Calculated properties

Formula; Space group; System; Method; Remark; Result
1,5-cyclooctadiene adsorbed on α-cristobalite SiO2(101) with 4.9 single silanols per nm²; -; non-dissociative adsorption, θ = 0.61 nm⁻²; ωB97M-V//r²SCAN+rVV10; the same calculation in r2SCAN+rVV10 missed its lab check; adsorption energy (negative if bound) -0.77 eV
InGaZnO4; P2/m, no. 10; W–N complex (WIn–NO), Ga and Zn in ordered rows, defect charge +2, In site: In–O 2.17–2.23 Å (×6), and O site: O–Ga 1.94 Å (×1), O–In 2.21–2.23 Å (×3); r²SCAN; such values missed their lab check; initial-state O 1s binding-energy shift from the perfect crystal (mean over 2 atoms 3.6 Å from the defect's centre) 0.53 eV
Ru(0001) with a quarter monolayer of atomic oxygen adsorbed at hcp hollows in a (2×2) arrangement; -; "surface Ru atom (bonded to H, O and 9 Ru; 1.1 Å below the adsorbate-free surface's top heavy atom; one of 2 alike) beside reacted HI (split into I (on Ru) and H (on Ru)), areal coverage of 0.99 per square nanometer"; r²SCAN+rVV10; other products may be lower; "bond length Ru-H 1.87 Å; bond length Ru-O 2.02 Å; shortest bond length Ru-Ru 2.55 Å; longest bond length Ru-Ru 2.84 Å"
m-HfO2; -; N–Mg complex (NO–MgHf), minimum-energy configuration at every charge state; DD-r²SCAN; "the supercell may bias an open shell's anisotropy; not checked against measurements"; "lowest principal value of the elastic dipole (positive if it expands the crystal) (charge +2, Fermi level at the valence band top) 1.4 eV; middle principal value of the elastic dipole (positive if it expands the crystal) (charge +2, Fermi level at the valence band top) 8.5 eV; highest principal value of the elastic dipole (positive if it expands the crystal) (charge +2, Fermi level at the valence band top) 10.6 eV"